- Pb2Br3Cl (C2/m): HSE06 computed E_g^dir 3.94 eV, computed band-gap energy (incl. SOC) 3.24 eV, computed smallest same-k valence-to-conduction gap with SOC 3.32 eV